First-principles data

According to LDA, MgScSe2I (I-4m2) has a hole effective mass (harmonic mean over directions) of 1.173 m_0. At the GGA-PBEsol level, wurtzite CdS shows a hole effective mass (harmonic mean over directions) of 0.325 m_0. In the lab, it shows a hole mass of 0.8 m_e (300 K). According to r²SCAN, ZrTiSn2S8 (C2/m) (remark: doubtful) has a hole effective mass (harmonic mean over directions) of 0.432 m_0. At the r²SCAN level, Sc2Se3 (Pnma) (+2% biaxial strain in (100), no Poisson relaxation) shows a hole effective mass (harmonic mean over directions) of 0.485 m_0, a ΔE vs. the undeformed cell of 8.280 meV/atom and a mean in-plane stress (negative in compression) of 3.114 GPa. According to WC, InAlO3 (R3m) (with the lattice vectors of GaAlO3) has a hole effective mass (harmonic mean over directions) of 4.243 m_0. According to LDA, GePbC2 (P-6m2) (remark: doubtful) has a hole effective mass (harmonic mean over directions) of 0.818 m_0. According to r2SCAN+D3(BJ)-ATM, SnGeSi2O8 (Pm) (ε_biax = +0.75% in the (001) plane) has a hole effective mass (harmonic mean over directions) of 1.369 m_0, a ΔE vs. the undeformed cell of 1.359 meV/atom and a mean in-plane stress (negative in compression) of 3.161 GPa. According to mBJ, ordered GeS0.5Se0.5 (Pmn2_1) has a hole effective mass (harmonic mean over directions) of 0.417 m_0. According to GGA-PBEsol, Hf3GeO8 (P-4m2) has a hole effective mass (harmonic mean over directions) of 1.289 m_0. At the r²SCAN level, SnGeS3Se (Ima2) (remark: doubtful) shows a hole effective mass (harmonic mean over directions) of 0.684 m_0. According to GLLB-SC, CdP2 (I4_122) (+3% [110]/[001] shear strain) has a hole effective mass (harmonic mean over directions) of 0.544 m_0. According to LDA, ScGaAl2O6 (R3) (ε_biax = +2.4% in the (10-10) plane) (remark: doubtful) has a hole effective mass (harmonic mean over directions) of 1.211 m_0. According to WC, Sc3C2I (P-3m1) (remark: doubtful: the gap is so narrow that the bands may be inverted) has a hole effective mass (harmonic mean over directions) of 0.354 m_0. According to r²SCAN, Hf2ZrGeO8 (Cm) (remark: doubtful) has a hole effective mass (harmonic mean over directions) of 5.176 m_0. At the GGA-PBE level, ZrGe4SiN8 (C2/m) shows a hole effective mass (harmonic mean over directions) of 0.391 m_0. According to SCAN, Mg2PCl (R3m) (remark: doubtful) has a hole effective mass (harmonic mean over directions) of 0.462 m_0. According to AM05, fluorite TiO2 (Fm-3m) has a hole effective mass (harmonic mean over directions) of 0.572 m_0. Experimentally, TiO2 (anatase, I41/amd) has a hole mass of 0.8 m_e. At the GGA-PBEsol level, SrCaHf2O6 (P4/mmm) (remark: doubtful) shows a hole effective mass (harmonic mean over directions) of 1.225 m_0. According to MS2, Li2TaNbO6 (C2) has a hole effective mass (harmonic mean over directions) of 1.587 m_0. At the PBE+D3(BJ) level, CdSSe4 (Pmn2_1) (uniaxially strained by -1.6% along [100]) shows a hole effective mass (harmonic mean over directions) of 0.386 m_0, a ΔE vs. the undeformed cell of 1.309 meV/atom and a σ_uniaxial (tensile > 0) of -0.792 GPa. At the LDA level, ordered Sn0.25Ge0.75Se (Pm) (uniaxially strained by -2.4% along [010]) shows a hole effective mass (harmonic mean over directions) of 0.322 m_0. At the vdW-DF-C09 level, CsKTeCl6 (F-43m) (+3% biaxial strain in the (111) plane) shows a hole effective mass (harmonic mean over directions) of 1.744 m_0, a ΔE vs. the undeformed cell of 6.382 meV/atom and a mean in-plane stress (negative in compression) of 1.120 GPa. At the GGA-PBE level, ordered Zn0.5Cd0.5Se (P3m1) (ε_biax = +1.2% in the (0001) plane) shows a hole effective mass (harmonic mean over directions) of 0.212 m_0, a ΔE vs. the undeformed cell of 1.931 meV/atom and a mean in-plane stress (negative in compression) of 1.042 GPa. At the GGA-PBEsol level, AgSbF4 (Cmmm) (remark: doubtful) shows a hole effective mass (harmonic mean over directions) of 1.103 m_0. At the PBE+U+D3(BJ)-ATM level, ZnSn3O4 (I4mm) (uniaxially strained by -1% along [001]) shows a hole effective mass (harmonic mean over directions) of 1.218 m_0, a ΔE vs. the undeformed cell of 0.192 meV/atom and a σ_uniaxial (tensile > 0) of -0.332 GPa. According to PBE+D3(BJ), Li2Mg2NP (R3m) has a hole effective mass (harmonic mean over directions) of 0.333 m_0. According to GGA-PBE, ScGa2BN4 (Pm) (remark: doubtful) has a hole effective mass (harmonic mean over directions) of 1.930 m_0. At the GGA-PBEsol level, calcite CaCO3 shows a hole effective mass (harmonic mean over directions) of 2.460 m_0. According to RPBE, Ba2AlTaO6 (P4/mmm) (remark: doubtful) has a hole effective mass (harmonic mean over directions) of 1.369 m_0. At the r²SCAN level, B1 LiCl (ε_biax = +2% in the (001) plane) (remark: doubtful) shows a hole effective mass (harmonic mean over directions) of 1.176 m_0. According to GGA-PBEsol, β-Li3Sb has a hole effective mass (harmonic mean over directions) of 0.285 m_0. At the GGA-PBE level, TiSO5 (Pnma) (+1.5% [100]/[001] shear strain) (remark: doubtful) shows a hole effective mass (harmonic mean over directions) of 1.640 m_0.